Calculated properties

| compound | system | theory | remark | result |
|---|---|---|---|---|
| bare Co(0001) | reaction Ta(NMe2)5 → Ta(NMe2)4* + NMe2* (Ta(NMe2)5 = pentakis(dimethylamido)tantalum), 0.84 nm² cell | rev-vdW-DF2//r2SCAN+rVV10 | not checked against measurements | reaction energy (from the separated reactants to the adsorbed products, with the surface annealed) -1.00 eV |
| SiO₂ in the amorphous state | reaction Si-O + H2 → Si-H + H-O of one molecule with one Si-O bond, lowest obtained in a survey of bonds of the same type | r2SCAN on r2SCAN+rVV10 geometries | the same calculation in r2SCAN+rVV10 missed its lab check on reaction energies; a learned potential made the glass | reaction energy (from the free gas and the empty glass, negative if favourable) 0.35 eV |